DFT results

Compound & Space group & System & Method & Remark & Result \\
\hline
Co & P63/mmc & cleavage through a sheet of V on Co sites in the (0001) plane, 4.78 V per nm² or 1 per 4 primitive cells of the plane, neutral cell, cut between atomic planes 1.98 Å apart & RPBE on rescaled PBEsol geometries & the same calculation in PBEsol missed its lab check & change in relaxed work of separation per V atom (bulk-to-surface segregation energy, negative if embrittling) 0.17 eV; relaxed (W$_{sep}$ − W$_{sep}$,pure)/W$_{sep}$,pure 3.3 % \\
one added water molecule (whole or as two hydroxyls) in amorphous In-Ga-Zn oxide (In:Ga:Zn = 5:1:3) & - & at a site beside a void where it rests at charge 0 as two hydroxyls, with O bonded to In at 2.11 Å, Zn at 2.12 Å, In at 2.28 Å, and O bonded to Zn at 2.13 Å, In at 2.28 Å, Zn at 2.37 Å, Zn at 2.50 Å & HSE06 (relaxed in HSE06) & a learned potential made the glass; not checked against measurements, and a related check on crystals missed; one site in one model & reaction energy for dissociation of the molecule into two hydroxyls -0.88 eV \\
Si$_{0.5}$Ge$_{0.5}$(100) 2×1 with a single H bonded to each dimer atom & - & etch step (*Ge)2(*GeH)SiH + HCl(g) → (*Ge)2SiHCl + *GeH2 (HCl breaking the Si-Ge dimer bond), site with one Si atom initially bonded to one H (1.49 Å) and three Ge (2.38, 2.39, 2.44 Å), 1.22 nm² surface cell & RPBE//r²SCAN+rVV10 & not checked against measurements; one random arrangement of the alloy & pre-reaction adsorption energy, negative for a bound state 0.08 eV; reaction energy from the separated reactants to the product -0.34 eV \\
HF attack on a Si(OSiH$_{3}$)$_{3}$-OSiH$_{3}$ cluster representing SiO$_{2}$ with Si–O bond rupture in aqueous medium & - & 3 extra explicit H2O, [etchant] = 1 M, associative pathway & ωB97M-V/SMD//B3LYP-D4 & this method missed its lab check & ΔE$_{elec}$ of the product complex vs. separated reactants -38.7 kJ mol⁻¹ \\
Ge2H6 adsorbed on bare Cu(111) & - & coverage 1.14 per nm², reacted: split into Ge2H5 (on Cu) and H (on Cu), 1 Ge-H bond opened & vdW-DF2 & the same calculation in r2SCAN+rVV10 missed its lab check; other products may be lower & reaction energy for chemisorption from the gas, with reaction at the surface (negative = exothermic) -0.33 eV \\
the reaction SiHCH2CHCH2* → SiCH2CHCH2* + H* on Si-terminated MnP-type RhSi(011) (axes b < a < c) & - & - & harmonic transition-state theory on r²SCAN+rVV10//rev-vdW-DF2 & the same calculation in rev-vdW-DF2 missed its lab check on barriers; the saddle has no imaginary mode on a rigid slab & decadic logarithm of the forward rate coefficient in s⁻¹ at 200 °C 8.9; decadic logarithm of the forward rate coefficient in s⁻¹ at 300 °C 9.7; decadic logarithm of the forward rate coefficient in s⁻¹ at 400 °C 10.3; base-10 logarithm of the per-site reverse rate constant in s⁻¹ at 300 °C and unit coverages 9.4 \\
the reaction CH3NH* → CH3* + NH* on N/Ti-terminated TiN(100) & - & - & harmonic transition-state theory on optB88-vdW//rev-vdW-DF2 & the same calculation in rev-vdW-DF2 missed its lab check on barriers & decadic logarithm of the forward rate coefficient in s⁻¹ at 200 °C -11.3; decadic logarithm of the forward rate coefficient in s⁻¹ at 300 °C -7.0; decadic logarithm of the forward rate coefficient in s⁻¹ at 400 °C -4.0; base-10 logarithm of the per-site reverse rate constant in s⁻¹ at 300 °C and unit coverages -3.5 \\
Mg adatom on a free-standing 1T-PtSe$_{2}$ monolayer containing a single top-layer Se vacancy & - & where the adatom comes to rest after approaching the upper face & r²SCAN+rVV10 & - & Bader charge of Mg 1.55 e; Mg magnetic moment (Hirshfeld) 0.05 μ_B; total magnetic moment 2 μ_B; shortest Mg–Pt distance d$_{min}$ 2.53 Å \\